First-principles data

In₂GaAlN₄ [#82], silicon substituting for gallium, 1 in 4 by r2SCAN => cell parameter a 4.746 Å, cell length c 9.196 Å, average distance from the dopant site to its 4 nearest neighbors 1.781 Å, change in average atomic volume -0.785 %
NaCrSe2 [R-3m] by r2SCAN => cell parameter a 3.760 Å, cell length c 20.30 Å, D_calc 4.668 g cm⁻³, mean distance to the closest neighbouring atom 2.666 Å, shortest interatomic distance d_min 2.567 Å [observed: a = 3.71, c = 20.29 Å (NaHF2 type, hexagonal axes)]
In₄PSb₃ [#38] by r2SCAN => cell parameter a 4.517 Å, b 9.053 Å, cell length c 12.81 Å, D_calc 5.426 g cm⁻³, mean distance to the closest neighbouring atom 2.706 Å, average distance between P and its 4 nearest neighbours 2.646 Å
ScAl₃O₆ [#146], titanium substituting for scandium, 1 in 4 by PBEsol => cell parameter a 4.911 Å, cell length c 13.22 Å, average distance from the dopant site to its 6 nearest neighbors 2.058 Å, change in average atomic volume -0.408 %
NaLi₇O₄ [#215] by PBE => cell parameter a 4.782 Å
cubic diamond (C), oxygen at a substitutional site, 1 in 54 by PBE => cell parameter a 3.589 Å, average distance from the dopant site to its 4 nearest neighbors 1.728 Å, change in average atomic volume 1.346 %
Ta₄NbC₅ [#166], hafnium substituting for tantalum (site 2 of 2), 8.33% Hf by LDA => cell parameter a 3.129 Å, cell length c 38.34 Å, average distance from the dopant site to its 6 nearest neighbors 2.239 Å, change in average atomic volume 0.632 %
TaNbC [#156], molybdenum substituting for tantalum, 1 in 9 by PBE => cell parameter a 3.124 Å, cell length c 4.963 Å, average distance from the dopant site to its 3 nearest neighbors 2.152 Å, change in average atomic volume -0.523 %
GaAlS₃ [#8] by PBEsol => cell parameter a 15.30 Å, b 3.624 Å, cell length c 7.003 Å, D_calc 3.386 g cm⁻³, mean distance to the closest neighbouring atom 2.305 Å, lattice parameter β (conventional cell) 103.0 °
monoclinic ZrO₂ [#14], sulfur substituting for oxygen (4-fold site), 1 in 16 by PBE => cell parameter a 5.287 Å, b 5.287 Å, cell length c 5.600 Å, average distance from the dopant site to its 4 nearest neighbors 2.584 Å, change in average atomic volume 4.395 %
CdZn₃S₄ [#156], antimony substituting for cadmium, 1 in 4 by PBE => cell parameter a 3.901 Å, cell length c 13.26 Å, average distance from the dopant site to its 4 nearest neighbors 2.691 Å, change in average atomic volume 1.254 %
Sr₂ZrNbO₆ [#83] by PBEsol => cell parameter a 5.678 Å, cell length c 4.111 Å, D_calc 5.706 g cm⁻³, mean distance to the closest neighbouring atom 2.143 Å, average distance between Sr and its 8 nearest neighbours 2.725 Å